First-principles data

BaEu2ZnO5 (Pnma) by DFT-r2SCAN -> shear modulus 57.2 GPa, E-modulus 149 GPa, Poisson's ratio (μ) 0.30, ρ 7.48 g/cm^3, bulk modulus 125 GPa, AU 0.62
Hf2NiIr3Si4 (P-4m2) by DFT-r2SCAN -> CIE L* 75, redness (a*) 3, CIELAB b* (+ yellow, − blue) 3, colour coordinate C* (CIELAB) 4
C9H8N2S5 (P-1) by r2SCAN+rVV10 -> energy above hull (E_hull) 276 meV/atom, cohesive energy of the solid 4.62 eV atom⁻¹, ρ 1.66 g/cm^3
NaGe6As6 (C2/m) by DFT-r2SCAN -> 4s orbital population per Ge atom (occupied states) 1.4, DOS-weighted average of E − EF over occupied Ge 4s states -9.99 eV, 4p orbital population per Ge atom (occupied states) 2.5, 4s orbital population per As atom (occupied states) 1.7, DOS-weighted average of E − EF over occupied As 4s states -11.78 eV, 4p orbital population per As atom (occupied states) 3.5